Simulation summary

LiFePuO6 (P4_2nm) by r2SCAN+U -> NN Fe–O separation 1.79 Å, NN Pu–O separation 1.89 Å, NN Li–O separation 1.97 Å
Rb4Mg3VF12 (Im-3m) by r2SCAN+U -> NN Mg–F separation 1.99 Å, NN V–F separation 2.10 Å, NN Rb–F separation 2.89 Å